Computed values

formula; space group; functional; Fermi-level DOS projected onto Mn 3d orbitals (per eV per Mn atom); Fermi-level DOS projected onto Si 3p orbitals (per eV per Si atom)
Mn5Si3 (manganese silicide); Cmmm, orthorhombic; r2SCAN; 0.74; 0.15